- Hf4 N2 Zn1 (P2_1/m), H_i^0, 28-atom cell: r2SCAN meta-GGA greatest distance moved by any host atom 0.050 angstrom
- orthorhombic copper cadmium germanium sulfide, Br_S (site 2 of 3), 1 in 16: r2SCAN meta-GGA substitution energy E_sub 1.1 eV
- As9 Ga3 La6 Pt1 Rh11 (C222): r2SCAN+D3(BJ)-ATM DOS within ~0.4 eV of EF 0.629 states/eV per atom
- Ti2Ta4Nb (P-1), (010) surface, 18.3 Å film: vdW-DF3-opt2 work function Φ 4.3 eV
- Mg8SiSn3, (111) film, about 12 Å thick, with Cd for the outermost Mg: HISS+SOC theoretical lowest direct band-gap energy E_dir 0.304 eV
- Ni1 Pt1 Ru1 V1 (Pmmm), Nb_V, 1 in 8: r2SCAN meta-GGA substitution energy E_sub -0.3 eV
- Ga2 Si1 V5 (I4/mcm): optPBE-vdW DOS within ~0.4 eV of EF 0.631 states/eV per atom
- Y5SnSe4 (I4/m), (100) surface, 4.6 Å film: DFT (PBEsol) (remark: doubtful) DOS within ~0.2 eV of EF 0.488 states/eV per atom